r²SCAN run on LaPd₃Ge₂ (P6₃/mmc) finished: mean atomic volume = 19 Å3/atom
r²SCAN run on Sr₄AuN (I4₁/a) finished: mean atomic volume = 33 Å3/atom